First-principles data

Compound & System & Method & Remark & Result \\
\hline
clean (-111)-oriented monoclinic ZrO₂ surface & surface Zr atom (bonded to 6 O, and to F of the adsorbate; 0.8 Å below the adsorbate-free surface's top heavy atom) beside intact adsorbed HF, surface coverage 0.75 nm⁻² & HSE06 ΔSCF on r²SCAN+rVV10 geometries & its lab check passed, but had no case like this; at best metastable, as a reacted form is lower; less sure for a transition metal in a compound & Zr 3d5/2 chemical shift referenced to the substrate's own Zr 3d5/2 line 0.09 eV \\
Si₀.₅Ge₀.₅(100) passivated with OH on the Si end and H on the Ge end of every dimer, switching sides from one dimer to the next in the row & Zr atom (in C11H24N3Zr; bonded to 3 N and 5 C, and to O of the surface) of reacted ZrCp(NMe2)3 (turned into C11H24N3Zr (with H from the slab, on O)), surface coverage 0.82 nm⁻² & PBEsol ΔSCF on r²SCAN+rVV10 geometries & not checked against measurements; one random arrangement of the alloy; other products may be lower; less sure, as electrons probably drifted into a level that the hole pulls down; less sure for a transition metal in a compound & ΔBE Zr 3d5/2 vs. isolated ZrCp(NMe2)3 molecule (Zr bonded to 3 N and 5 C) -0.36 eV \\
hydroxyl-covered hexagonal La₂O₃(0001) bearing 10.0 OH groups per square nanometer & Zr atom (in C4H13N2OZr; bonded to 2 N and O, and to 3 O of the surface) of the adsorbed product of the step O-Zr(NMe2)3* + H2O → O-Zr(NMe2)2(OH)* + HNMe2 (earlier: Zr(NMe2)4 binds at O-H and loses NMe2 as HNMe2), surface coverage 0.83 nm⁻² & r²SCAN ΔSCF on r²SCAN+rVV10 geometries & not checked against measurements; one of several forms of this termination; the surface is metastable, as it has a lower form; the product may have lower forms; a little less sure, as it converged slowly; less sure for a transition metal in a compound & ΔBE(Zr 3d5/2) relative to Zr bonded to 4 N in gas-phase Zr(NMe2)4 -1.04 eV; final-state (screening) part of the Zr 3d5/2 shift (relative to Zr bonded to 4 N in gaseous Zr(NMe2)4) -0.60 eV \\
hydroxylated α-Al2O3(0001), with 15.3 bridging OH per nm² & Zr atom (in Cl2Zr; bonded to 2 Cl, and to 3 O of the surface) of the adsorbed product of the step O-H* + O-ZrCl3* → (O)2ZrCl2* + HCl (earlier: ZrCl4 binds at O-H and loses Cl as HCl), coverage 0.73 per nm² & HSE06 ΔSCF on r²SCAN+rVV10 geometries & not checked against measurements; the product may have lower forms; less sure for a transition metal in a compound & ΔE_B(Zr 3d5/2) relative to Zr bound to 4 Cl in ZrCl₄(g) -3.40 eV \\
hydroxylated m-HfO₂(-111) slab with 2.3 singly coordinated and 2.3 bridge-bonded OH groups per nm² of surface & Zr atom (in C7H11NZr; bonded to N and 5 C, and to 4 O of the surface) of the adsorbed product of the step O-H* + O-Zr(C5H5)(NMe2)2* → (O)2Zr(C5H5)(NMe2)* + HNMe2 (earlier: ZrCp(NMe2)3 binds at O-H and loses NMe2 as HNMe2), surface coverage 0.76 nm⁻² & HSE06 ΔSCF on r²SCAN+rVV10 geometries & not checked against measurements; the product may have lower forms; less sure for a transition metal in a compound & ΔBE Zr 3d5/2 vs. isolated ZrCp(NMe2)3 molecule (Zr bonded to 3 N and 5 C) 0.48 eV \\